Calculations on the point defect Zn$_\text{Al}$ in 2H-AlN (charge 0, spin 1/2, about C3v symmetry, nucleus: Al with 4 N at 1.85 to 1.91 Å, 3.76 Å from the atom with the most spin, mean of 6 alike) with HSE06 (remark: the isotropic part lacks core polarization) yield an isotropic ²⁷Al hyperfine coupling a of -2.12 MHz and an axial ²⁷Al hyperfine coupling b (A∥ = a + 2b) of 0.28 MHz. With optB86b-vdW on r²SCAN geometries, we obtain for Ag diffusion by exchange with a vacancy in hexagonal V$_2$AlC in P6$_3$/mmc (substitutional on the Al site, paired with V_Al) (remark: not checked against measurements; activation energies built on it missed their lab check) a migration barrier (within the (001) plane) of 0.74 eV and a top of the highest hop in which the guest moves (above the lowest guest-vacancy pair) of 0.71 eV. With PBEsol on r²SCAN geometries, we obtain for Cr migration by the vacancy mechanism in Pd2Si in P-62m (on Pd's site, paired with a vacancy of Pd) (remark: the same calculation in r2SCAN missed its lab check) an activation energy of diffusion at a fixed vacancy concentration of 1.25 eV. With r²SCAN, we obtain for an O atom (bonded to 2 In and 2 Zn; 3.63 Å from the defect) at an O vacancy holding one H (charge -1; as H on metal; the missing O was bonded to 1 In, 1 Ga and 1 Zn; nearest metals Zn at 1.5 Å, In at 2.1 Å, Ga at 2.5 Å, Zn at 3.3 Å and Zn at 3.4 Å) in amorphous In-Ga-Zn oxide (In:Ga:Zn = 5:1:3) (remark: not checked against measurements; a learned potential made the glass; it may ionize in a larger cell; metals trap two of the electrons, and in HSE06 such forms are almost never as stable as charge +1; without the cell's charged background, about 0.2 eV higher per unit of positive charge; with the core hole its sign may differ) an initial-state O 1s binding-energy shift (relative to its element's mean in the defect-free film) of -0.58 eV and an initial-state O 1s binding-energy shift (relative to the same atom without the defect) of -0.27 eV.